DFT results

InYSe2 (R3m)
functional: DFT (LDA)
remark: doubtful: it includes the strain energy of another functional's geometry
E_form: -1.3 eV per atom

La2TeS (R3m)
functional: DFT (PBEsol)
E_form: -1.9 eV per atom

V3MoTi4C4 (R3m)
functional: DFT (r2SCAN)
E_form: -0.6 eV per atom

Heusler VNi2Sn (Fm-3m)
functional: hybrid DFT (HSE06)
E_form: -0.3 eV per atom

Cs2KLaCl6 (Fm-3m)
functional: DFT (PBEsol)
E_form: -2.2 eV per atom

Zn3Pd2NiSc6 (Cmmm)
functional: hybrid DFT (HSE06)
E_form: -0.6 eV per atom

AuSr2As (R-3m)
functional: DFT (r2SCAN)
E_form: -1.1 eV per atom

Zr2Cu3Ga (R-3m)
functional: DFT (r2SCAN)
E_form: -0.3 eV per atom

Al4PAs3 (P-4m2)
functional: r2SCAN+D3(BJ)
remark: doubtful: it includes the strain energy of another functional's geometry
E_form: -0.6 eV per atom

AlZnCuSc (F-43m)
functional: hybrid DFT (HSE06)
E_form: -0.4 eV per atom

BiSnIn2Cu (P3m1)
functional: rVV10
E_form: 0.1 eV per atom

Bi2Au2Rb3Cs (Pm)
functional: AM05
remark: doubtful: it includes the strain energy of another functional's geometry
E_form: -0.4 eV per atom

Rh6AlHf2Sc3 (Immm)
functional: DFT (r2SCAN)
E_form: -1.0 eV per atom

Rh5W3 (Amm2)
functional: rVV10
E_form: -0.2 eV per atom

BaAgAl6 (P4/mmm)
functional: DFT (r2SCAN)
E_form: -0.2 eV per atom

SnWS4 (P-6m2)
functional: MACE-MPA-0 (machine-learned potential)
remark: doubtful: it includes the strain energy of another functional's geometry
E_form: -0.3 eV per atom